Simulation summary

r²SCAN+U predicts that triclinic Li5Mn3F12 [P1, triclinic] (element: Li) has an energy above rivals once emptied of Li of 112 meV per atom.
r²SCAN+U predicts that LiMgFeF6 [P-421m] (element: Li) has an energy above rivals once emptied of Li of 129 meV per atom.
r²SCAN predicts that LiCaRhCl6 [P-31c] (element: Li) has an energy above rivals once emptied of Li of 111 meV per atom.
r²SCAN+U predicts that rhombohedral LiMn2AsO6 [R3, rhombohedral] (element: Li) has an energy above rivals once emptied of Li of 74 meV per atom.
r²SCAN+U gives LiCoPO4 [Pnma] (element: Li) an energy above rivals once emptied of Li of 53 meV per atom.
r²SCAN predicts that Li2Co2(PO4)(P2O7) [P1] (element: Li) has an energy above rivals once emptied of Li of 58 meV per atom.
r²SCAN+U gives LiMnVO4F [P-1] (element: Li) an energy above rivals once emptied of Li of 70 meV per atom.
r²SCAN+U predicts that monoclinic Li2NiMnO4 [P2/m, monoclinic] (element: Li) has an energy above rivals once emptied of Li of 162 meV per atom.
r²SCAN+U gives tetragonal LiNi4O4F [I4/mmm, tetragonal] (element: Li) an energy above rivals once emptied of Li of 94 meV per atom.
r²SCAN+U gives triclinic Li3Co2(PO4)(P2O7) [P1, triclinic] (element: Li) an energy above rivals once emptied of Li of 99 meV per atom.
r²SCAN+U predicts that orthorhombic lithium cobalt arsenate [Imma, orthorhombic] (element: Li) has an energy above rivals once emptied of Li of 112 meV per atom.
r²SCAN+U predicts that monoclinic LiFe2O2(BO3) [P2/m, monoclinic] (element: Li) has an energy above rivals once emptied of Li of 176 meV per atom.
r²SCAN+U gives orthorhombic lithium manganese arsenate [Cmcm, orthorhombic] (element: Li) an energy above rivals once emptied of Li of 4 meV per atom.
r²SCAN+U gives rhombohedral Li2Fe2(SO4)2F3 [R3, rhombohedral] (element: Li) an energy above rivals once emptied of Li of 73 meV per atom.
r²SCAN+U gives Li2V(PO4)F2 [P1] (element: Li) an energy above rivals once emptied of Li of 86 meV per atom.
r²SCAN+U predicts that rhombohedral Li2Mn3F12 [R-3, rhombohedral] (element: Li) has an energy above rivals once emptied of Li of 20 meV per atom.
r²SCAN+U predicts that monoclinic LiMnF4 [P21/c, monoclinic] (element: Li) has an energy above rivals once emptied of Li of 43 meV per atom.
r²SCAN+U gives monoclinic LiFe(AsO4)Cl [P21/m, monoclinic] (element: Li) an energy above rivals once emptied of Li of 183 meV per atom.
r²SCAN+U predicts that monoclinic LiZnFeV2O8 [Cm, monoclinic] (element: Li) has an energy above rivals once emptied of Li of 90 meV per atom.
r²SCAN+U predicts that LiNiFeF6 [P42nm] (element: Li) has an energy above rivals once emptied of Li of 47 meV per atom.
r²SCAN+U gives triclinic Li2Mn(SO4)F2 [P-1, triclinic] (element: Li) an energy above rivals once emptied of Li of 141 meV per atom.
r²SCAN+U predicts that monoclinic Li2MnF4 [C2/m, monoclinic] (element: Li) has an energy above rivals once emptied of Li of 43 meV per atom.